Compound; Symmetry; Functional; Calculated lowest direct bandgap [eV]; Calculated band gap with SOC [eV]
Sr7V4Te12O41; P-1; hybrid DFT (HSE06); 3.99; 4.00